Q: What does PBE0-D3(BJ) give for the gas-phase reaction SiHBr3 → SiHBr2 + Br (remark: not checked against measurements)?
A: The molar enthalpy of reaction at 298 K is 368.0 kJ mol⁻¹ and the entropy change of the reaction at 298 K and 1 bar is 147 J/(mol K).

Q: What does PBE0-D3(BJ)//ωB97X-D3(BJ) give for the gas-phase dissociative ionization e⁻ + CHCl2I → CHClI⁺ + Cl + 2 e⁻?
A: The 0 K thermochemical threshold energy is 11.11 eV.